Computed values

r2SCAN+D3(BJ) predicts that SSe2Si2Te (space group Cm, #8) has a lowest zone-center optical phonon frequency (negative if imaginary) of 50.60 cm⁻¹.